ordered Mg0.25Zn0.25Cd0.5O [Cmc21], under biaxial strain of -2.4% in the (010) plane by DFT-r2SCAN => longest O–X distance (X = first-shell neighbor) 2.237 Å, relative change in the (010) interplanar spacing 2.935 %
O6Si2Ti [C2], at a pressure of 5 GPa by DFT-PBE => longest O–X distance (X = first-shell neighbor) 1.810 Å, volume strain ε_V -15.40 %
ordered Sn0.25Si0.75O2 [Cmmm], under biaxial strain of +1% in the (001) plane by DFT-PBE => longest O–X distance (X = first-shell neighbor) 2.206 Å, relative change in the (001) interplanar spacing -0.543 %
ordered Si0.25Ge0.75O2 [Immm], under biaxial strain of -1% in the (001) plane by DFT-PBE => longest O–X distance (X = first-shell neighbor) 1.959 Å, relative change in the (001) interplanar spacing 0.294 %
CrMo3O12 [Pm], -1% [010] uniaxial strain by rVV10 => longest O–X distance (X = first-shell neighbor) 1.937 Å, ⟨ε_⊥⟩ 0.544 %
vanadyl arsenate (VAsO5) [Pmn21], under biaxial strain of -1.5% in the (001) plane by PBE+D3(BJ) => longest O–X distance (X = first-shell neighbor) 2.036 Å, relative change in the (001) interplanar spacing 1.413 %
α-cobalt sulfate, at a pressure of 1.5 GPa by DFT-PBE => longest O–X distance (X = first-shell neighbor) 1.515 Å, volume strain ε_V -2.247 %
ordered Hf0.25Ti0.75O2 [C222], under biaxial strain of +1.5% in the (100) plane by DFT-PBEsol => longest O–X distance (X = first-shell neighbor) 2.108 Å, relative change in the (100) interplanar spacing -1.716 %
ordered Mg0.25Zn0.75O [Pmm2], under biaxial strain of -0.75% in the (001) plane by DFT-PBE => longest O–X distance (X = first-shell neighbor) 2.008 Å, relative change in the (001) interplanar spacing 1.101 %
aurivilliusite (Hg2IO), +0.8% [100] uniaxial strain by PBE+D3(BJ) => longest O–X distance (X = first-shell neighbor) 2.178 Å, ⟨ε_⊥⟩ -0.465 %
CO6Si2 [C2], at a pressure of 10 GPa by DFT-PBEsol => longest O–X distance (X = first-shell neighbor) 1.605 Å, volume strain ε_V -9.791 %
TaNbO5 [P2/m], -2.4% biaxial strain in the (001) plane by DFT-r2SCAN => longest O–X distance (X = first-shell neighbor) 1.918 Å, relative change in the (001) interplanar spacing 1.356 %
hafnium germanate (HfGeO4) [Cmmm], under biaxial strain of +3% in the (001) plane by DFT (LDA) => longest O–X distance (X = first-shell neighbor) 2.140 Å, relative change in the (001) interplanar spacing -1.709 %
Ge2N2O [Cmc21] by DFT-PBE => longest O–X distance (X = first-shell neighbor) 1.794 Å
ordered Hf0.5Ti0.5O2 [Pmmm], +1.5% [010] uniaxial strain by DFT-r2SCAN => longest O–X distance (X = first-shell neighbor) 2.115 Å, ⟨ε_⊥⟩ -0.188 %
Cu7InO4 [C2/m], under biaxial strain of +3.6% in the (001) plane by DFT-PBE => longest O–X distance (X = first-shell neighbor) 1.901 Å
titanium dioxide-B, at a pressure of 6 GPa by DFT-PBE => longest O–X distance (X = first-shell neighbor) 2.131 Å, volume strain ε_V -3.095 %
ordered Sn0.5Ge0.5O2 [Pmn21] by DFT-PBE => longest O–X distance (X = first-shell neighbor) 2.108 Å
ordered PbZr0.5Ti0.5O3 [Pmm2], under biaxial strain of +0.5% in the (001) plane by DFT-r2SCAN => longest O–X distance (X = first-shell neighbor) 2.127 Å
F2OSn2 [C2/m], under biaxial strain of -1% in the (001) plane by rev-vdW-DF2 => longest O–X distance (X = first-shell neighbor) 2.125 Å, relative change in the (001) interplanar spacing 0.802 %
HfWTi2O8 [Cmmm], -3% uniaxial strain along [100] by DFT-r2SCAN => longest O–X distance (X = first-shell neighbor) 2.099 Å, ⟨ε_⊥⟩ 0.495 %
ordered Hf0.25Zr0.5Ti0.25O2 [Pm], -0.5% [001] uniaxial strain by DFT-PBEsol => longest O–X distance (X = first-shell neighbor) 2.161 Å, ⟨ε_⊥⟩ 0.213 %
ordered Zr0.5Ti0.5O2 [Pmn21], under biaxial strain of +1% in the (001) plane by DFT-PBEsol => longest O–X distance (X = first-shell neighbor) 2.090 Å, relative change in the (001) interplanar spacing -1.614 %
manganese dioxide (MnO2) [Pnnm], +2% [001] uniaxial strain by DFT-PBEsol => longest O–X distance (X = first-shell neighbor) 1.879 Å, ⟨ε_⊥⟩ -0.622 %
Cu2MgO4Ti [C2/m], under biaxial strain of +2% in the (100) plane by DFT-PBE => longest O–X distance (X = first-shell neighbor) 2.166 Å, relative change in the (100) interplanar spacing -0.843 %
KLaO6Ru2 [Amm2], under biaxial strain of +1.5% in the (001) plane by DFT-PBEsol => longest O–X distance (X = first-shell neighbor) 2.068 Å, relative change in the (001) interplanar spacing -1.524 %
BiSbAs2O8 [Pm], +3% uniaxial strain along [001] by rVV10 => longest O–X distance (X = first-shell neighbor) 1.755 Å, ⟨ε_⊥⟩ -0.638 %
CrO4W [Cmmm] by DFT-PBE => longest O–X distance (X = first-shell neighbor) 2.017 Å
HfNbO8Zr2 [Pmm2] by DFT-PBE => longest O–X distance (X = first-shell neighbor) 2.076 Å
zinc metasilicate (ZnSiO3) [Ibam], under biaxial strain of -2.25% in the (001) plane by DFT-PBE => longest O–X distance (X = first-shell neighbor) 1.641 Å, relative change in the (001) interplanar spacing 1.764 %
NaLaRu2O6 [Amm2] by DFT-PBE => longest O–X distance (X = first-shell neighbor) 2.072 Å
Ba3O9Ti2Zr [Pmm2], +2% [001] uniaxial strain by DFT-r2SCAN => longest O–X distance (X = first-shell neighbor) 2.157 Å, ⟨ε_⊥⟩ -0.417 %